SnPbSeTe (Pmn2$_1$) by HSE06 hybrid DFT => calculated minimum direct band gap 0.968 eV
Ag4Pd4Ge (I4/mmm) by DFT (PBEsol) => B$_0$ 153 GPa
HfTeH$_2$ (R3m) by DFT (PBEsol) => frequency of the lowest Γ-point optical mode (negative values denote imaginary frequencies) 138.5 cm⁻¹
Ti$_3$WAl$_2$ (P4/mmm) by TPSS => density of states N(E) averaged over approximately E$_F$ ± 0.4 eV 0.720 states/eV per atom
cubic antiperovskite Sr$_3$PbO by DFT-LDA (remark: without LO-TO splitting) => highest phonon wavenumber at q = 0 (without LO–TO splitting) 268 cm⁻¹
BaAuInGa$_2$ (Imm2) by LAK => calculated E$_{gap}$ 0.00 eV
Ni$_3$Sn$_4$ (C2/m), +2.4% shear strain between [010] and [100] by r2SCAN meta-GGA => average nearest-neighbor distance 2.578 Å, minimum first-shell distance around Sn 2.533 Å, first-shell Sn bond distance (max.) 2.945 Å
YZr$_3$ (P4/mmm) by HSE06 hybrid DFT => volume per atom 25.7 A^3/atom
Zr$_4$Ta$_3$TiGe$_4$ (I$\bar{4}$2m) by r2SCAN meta-GGA (remark: without LO-TO splitting) => highest phonon wavenumber at q = 0 (without LO–TO splitting) 306 cm⁻¹
Mg$_6$SO$_3$Se$_2$ (P1), +1% biaxial strain in the (100) plane by SevenNet-0 (machine-learned potential) => energy relative to the unstrained structure 1.385 meV/atom, average in-plane stress (tensile positive) 1.221 GPa
ordered NaIn$_{0.5}$Ga$_{0.5}$S$_2$ (I$\bar{4}$) by DFT-LDA => frequency of the lowest Γ-point optical mode (negative values denote imaginary frequencies) 81.67 cm⁻¹, average electronic part of the relative permittivity 4.824, polarization-averaged long-wavelength refractive index 2.196, optical anisotropy Δn (n$_e$ − n$_o$) 0.007
MgAl$_2$TiO$_6$ (R$\bar{3}$) by PET-OMat-S (machine-learned potential) => elastic stiffness c44 48.02 GPa, polycrystalline Poisson's ratio ν (Hill average) 0.237, speed of sound (longitudinal, polycrystalline) 8.423 km/s, aggregate shear-wave velocity V$_S$ 4.942 km/s, θ$_D$ from the mean sound velocity 743.0 K